First-principles data

β-Ga2O3 in C2/m, C on O's site next to a vacancy of O, charge -2, at a 4-fold site of O and a 3-fold site of O, C1 symmetry by PBEsol at r2SCAN's lattice -> ⟨d(C–Ga)⟩ over 2 Ga neighbors of the defect C 1.902 Å